CaBe2As2 (P-3m1)
functional: r2SCAN with spin-orbit coupling
share of Rashba's pattern in the conduction edge's spins in r2SCAN: 0.00 %
valley splitting of the valence edge in r2SCAN: 0.000 meV

Mn2Ge3O8 (P4332)
functional: hybrid DFT (HSE06)
calculated least direct gap: 3.78 eV
density: 5.15 g/cm³
energy above competing phases: 11 meV/atom

CsScSe2 (R3m), (11-20) surface
functional: DFT (r2SCAN)
surface energy: 0.36 J/m²

Rb2CaInOF5 (I4mm)
functional: hybrid DFT (HSE06)
calculated least direct gap: 4.66 eV
calculated band gap with spin-orbit coupling: 4.65 eV